First-principles data

PdSeS (space group P21/c) by DFT (r2SCAN) (remark: doubtful: it includes the strain energy of another functional's geometry) → formation energy -0.3 eV per atom
monoclinic NaNiSe₂ (space group No. 15) by DFT-PBEsol → formation energy -0.5 eV per atom